Computed values

* cubic Y2O3 (Ia-3), F on O's site next to interstitial H, charge 0, C1 symmetry, local vibrational mode: the 3rd highest of 3: DFT (r2SCAN) harmonic vibrational frequency 969 cm⁻¹, vibrational wavenumber in the harmonic approximation using a cell with 80 sites and a single k point 970 cm⁻¹, harmonic wavenumber with deuterium substituted for the hydrogen atom of the defect 709 cm⁻¹
* 4H-silicon carbide, defect pair of a Be atom occupying a Si lattice site and a B atom occupying a C lattice site (Be(Si)–B(C)), 4H polytype, charge -2, spin 1/2, on the hexagonal site of Si and the quasi-cubic site of C, about Cs symmetry, nucleus: B with 3 Si at 1.91 Å and 1 Be at 2.12 Å, part of the defect and with the most spin: hybrid DFT (HSE06) C_Q(¹¹B) 2.19 MHz, asymmetry parameter of the electric-field-gradient (EFG) tensor 0.04, Voronoi spin population of the atom 0.493 electrons, s-orbital spin population in the atom's PAW sphere 0.025 electrons, p-orbital spin population in the atom's PAW sphere 0.252 electrons
* aqueous-phase oxidation of SiH3-SnH3 (a cluster representing SiGeSn) at the Si-Sn bond by the HO2⁻ ion, 3 additional explicit water molecules, 1 M etchant, stepwise oxidation: ωB97M-V/C-PCM//B3LYP-D4 (remark: this method missed its lab check; the change with temperature is unreliable) base-10 logarithm of the per-bond Eyring rate in s⁻¹ at 80 °C and an etchant concentration of 1 mol L⁻¹ 7.3
* the aqueous cleavage of the Si-O bond of Si(OH)3-OAs(OH)2 (a cluster model of arsenic-doped oxide) by two HF, 3 further explicit waters, etchant at 1 mol/L, its parts already together, associative path: PBE0-D3(BJ)/SMD//B3LYP-D4 (remark: this method missed its lab check; the change with temperature is unreliable) per-bond log10 TST rate (rate in s⁻¹) for 1 M preassociated etchant at T = 80 °C 2.9
* low-density a-InGaZnO4 (ρ = 5.24 g/cm³), O atom (of a hydroxyl; neighbours Ga at 1.96 Å (which has 4 O), Zn at 2.04 Å (5 O), In at 2.52 Å (6 O); H at 0.984 Å; 0.98 Å from the defect) at interstitial H (charge +1; as a hydroxyl; nearest metals Ga at 2.4 Å, Zn at 2.5 Å, In at 2.9 Å, Zn at 2.9 Å and Zn at 3.0 Å), broadened by 1 eV, energy scale aligned to the experimental peak of ZnO: r2SCAN with half a core hole (remark: not checked against measurements; a learned potential made the glass; includes a lasting rearrangement of the glass) absorption cross-section at the only O K-edge peak 1.65 Mb
* baddeleyite-type hafnium oxide, defect pair of Cu in an interstitial position and a Zr atom occupying a Hf lattice site (Cu(i)–Zr(Hf)), charge +2, spin 1/2, about C1 symmetry, nucleus: O with 1 Cu at 1.90 Å and 3 Hf at 2.14 to 2.20 Å, 1.9 Å from the atom with the most spin, the higher in isotropic coupling's size of 2 such: r2SCAN on HSE06 geometries (remark: in a test radical the isotropic part was over 25% off the all-electron value) ¹⁷O hyperfine coupling (A_xx + A_yy + A_zz)/3 -36.2 MHz, uniaxial hyperfine constant b of the oxygen-17 nucleus (A∥ = a + 2b) -18.6 MHz
* gas-phase dissociative electron attachment e⁻ + BMe3(OMe2) → BMe2(OMe2) + CH3⁻: CCSD(T)//ωB97X-D3(BJ) (remark: not checked against measurements) 0 K thermochemical threshold energy 4.16 eV
* Cd-doped InAlP2 (P-4m2, 1.4×10²¹ cm⁻³, 12.5% of Al sites substituted), chemically ordered alloy, periodic neutral impurities, r2SCAN lattice of the undoped host, spin-orbit coupling neglected: HSE06 on r2SCAN geometries (remark: not checked against measurements) energy shift of the top of the valence band on doping, with the cores of the host atoms lined up 0.108 eV, VBM spectral weight 92 %, Cd contribution to the valence band maximum 2.9 %, ΔE_C on doping (host-core aligned) 0.094 eV, Bloch spectral weight of the CB edge 96 %, percentage contribution of cadmium to the conduction band minimum (CBM) 2.2 %
* HfZrO4 (Pc), Al on Hf's site next to N on O's site, polar orthorhombic phase, Hf and Zr in alternate (001) planes, charge +3, spin 1/2, on the O site with 2 Hf and 1 Zr at a mean 2.11 Å, about C1 symmetry, nucleus: Hf with 7 O at 2.08 to 2.28 Å, 3.03 Å from the atom with the most spin: hybrid DFT (HSE06) (remark: the isotropic part lacks core polarization) ¹⁷⁷Hf A-tensor eigenvalue of smallest magnitude 3.32 MHz, ¹⁷⁷Hf HFC principal value A_ii (second largest in magnitude) 3.58 MHz, ¹⁷⁷Hf A-tensor eigenvalue of largest magnitude 5.50 MHz
* cubic molybdenum (Im-3m), C_i–Cl_Mo defect pair, pair at 3.83 Å in a cell of 108 lattice sites, no bridging host atoms, 6 Mo in the first shell of C: RPBE on rescaled r2SCAN geometries (remark: not checked against measurements; the interaction reaches far, so further shells and periodic images may matter) binding energy of the complex (positive if association is favoured) 0.242 eV
* β-gallium oxide (C2/m), C in an interstitial position (C(i)), charge +1, spin 1/2, about C1 symmetry, nucleus: Ga with 3 O at 1.82 to 1.86 Å and 1 C at 1.89 Å, 1.89 Å from the atom with the most spin: hybrid DFT (HSE06) (remark: this charge is never the stable one) Voronoi spin population of the atom 0.019 electrons, s-orbital spin population in the atom's PAW sphere -0.005 electrons, p-orbital spin population in the atom's PAW sphere 0.001 electrons, d-orbital spin population in the atom's PAW sphere 0.012 electrons
* clean Ru(10-10) surface after uptake of 1.1 H atoms/nm², 0.92 nm^2 surface supercell: r2SCAN+rVV10 (remark: r2SCAN+rVV10's magnetism here may be an artefact) avg. Bader partial charge, added H on 2 Ru -0.27 e, mean length of the H-Ru bonds formed by added H with Ru coordination number 2 1.806 Å
* In-Ga-Zn oxide (amorphous, 3:1:1 metal atomic ratio), O atom (bonded to 4 In; 3.23 Å from the defect) at an O vacancy holding one H (charge -1; as H on metal; the missing O was bonded to 3 In and 1 Ga; nearest metals Ga at 1.6 Å, In at 1.8 Å, In at 2.3 Å, In at 2.7 Å and In at 3.4 Å): DFT (r2SCAN) (remark: not checked against measurements; a learned potential made the glass; metals trap two of the electrons, and in HSE06 such forms are almost never as stable as charge +1; without the cell's charged background, about 0.2 eV higher per unit of positive charge; with the core hole its sign may differ) ΔE_B(O 1s, initial state) with respect to the pristine-film O average -0.13 eV, O 1s BE shift (initial state only, same atom, defective minus pristine) -0.11 eV
* monoclinic ZrO2 (P21/c), C on O's site next to N on O's site, charge +3, on the O site with 3 Zr at 2.05 to 2.16 Å, atom: Zr with 5 O at 2.02 to 2.12 Å, 1 N at 2.37 Å and 1 C at 2.49 Å, 2.4 Å from the defect: PBEsol ΔSCF on r2SCAN geometries (remark: such values missed their lab check, which had only other elements) Zr 3d binding energy shift with respect to the pristine bulk 0.75 eV
* the reaction Si2H6* → 2 SiH3* on Si-terminated IrSi(011) (axes b < a < c) precovered with 7.6 Si per nm², 1.57 nm² cell: optB88-vdW//rev-vdW-DF2 (remark: the same calculation in rev-vdW-DF2 missed its lab check on clean surfaces' barriers; it binds differently on the clean surface; the clean surface's value is doubtful) transition-state destabilisation relative to the clean surface, both energies referenced to the gas (positive = less stable) 0.00 eV
* corundum (alumina), defect pair of a Zr atom occupying an Al lattice site and a C atom occupying an O lattice site (Zr(Al)–C(O)), charge +1, C1 symmetry, local vibrational mode: the only one: RPBE at r2SCAN's lattice (remark: its lab check passed, but had no case like this; may lie within the host's longitudinal optical band) vibrational wavenumber in the harmonic approximation using a cell with 80 sites and a single k point 929 cm⁻¹
* cubic ruthenium aluminide (Pm-3m), bound Br–vacancy pair, with the vacancy on the Al site,, Br adjacent to 8 Ru and 6 Al: r2SCAN+rVV10 on rescaled r2SCAN geometries (remark: not checked against measurements; the small cell strains the interstitial, raising its energy; the lone vacancy reconstructs, with one Ru atom moved from its own site to a site of Al) interstitial Br–vacancy binding energy without zero-point correction (positive = attractive) 6.73 eV, Br–vacancy binding energy (relative to interstitial Br, positive for attraction, with r2SCAN ZPE correction) 6.75 eV
* ZnF2(110), ligand transfer F* + AlCl(CH3)2 → Cl* + AlF(CH3)2, which hands Cl to a top Zn atom (originally bonded to 5 F; already with 1 Cl in place of as many F), 1.65 nm² cell: r2SCAN+rVV10 (remark: other bonds change too; the product has a lower form) zero-point energy correction to the reaction energy, from separated reactants to separated products 0.01 eV
* the reaction SiF(CH3)3* → Si(CH3)3* + F* on Pt(111): r2SCAN+rVV10//rev-vdW-DF2 (remark: not checked against measurements) reaction energy at infinite separation of the adsorbed species 0.89 eV
* rocksalt (RS) Al0.67Sc0.33N supercell with substitutional doping of 8.33 Si per 100 cations and 8.33 C per 100 anions, relaxed lattice parameters and positions (zero stress), one Al28Sc16Si4C4N44 SQS, no configurational averaging: DFT (LDA) (remark: the same calculation in r2SCAN+rVV10 missed its lab check) total energy relative to the wurtzite structure 97.4 meV per formula unit
* bixbyite indium oxide, defect pair of interstitial O and a Si atom occupying an In lattice site (O(i)–Si(In)), charge -1, C1 symmetry, local vibrational mode: the 4th highest of 6 found about its light atoms, mainly a stretch of O-Si: DFT (r2SCAN) (remark: further local modes may be missing) fraction of the mode's kinetic energy on one O atom 1.66 Å from the defect Si atom 0.56, fraction of the mode's kinetic energy on one O atom 1.64 Å from the defect Si atom 0.17, mode kinetic energy fraction on the defect Si 0.15, fraction of the mode's kinetic energy on one O atom 1.65 Å from the defect Si atom 0.07
* bare Ni(111), ordered monolayer of the phosphonic acid C12H27O3P (R-PO(OH)2 → RPO3H* + ½ H2, R = dodecyl), 3.21 molecules per nm², 1 per cell: optB88-vdW on rev-vdW-DF2 geometries (remark: this kind of calculation missed its lab check; such changes were mostly too negative; noisy by about 0.05 eV) work function shift relative to the uncoated surface -0.92 eV
* C interstitial near the SiO2/4H-SiC(11-20) interface, 0.7 Å inward from interface 2 in amorphous SiO2, bonded to 1 C + 1 O at q = +2 and to 1 O + 2 Si at q = -2: HISS (remark: one site in one model; a metastable level in HSE06; includes a wider rearrangement of the stack; the same calculation in HSE06 missed its lab check) trap energy E_T − E_V for the +2/+1 transition, with E_V of 4H-SiC 2.03 eV, trap energy E_T − E_V for the +1/0 transition, with E_V of 4H-SiC 0.52 eV
* cubic titanium nitride (Fm-3m), vacancy-mediated Ca diffusion, at a Ti lattice site with a paired Ti vacancy, rich limits bounded by the pure elements or by spontaneously forming vacancies, no competing compounds included: RPBE on r2SCAN geometries (remark: the same calculation in r2SCAN missed its lab check; diffusion in real samples may be far faster) activation energy of diffusion with equilibrium vacancies, Ti-rich 5.09 eV, activation energy of diffusion with equilibrium vacancies, N-rich 3.33 eV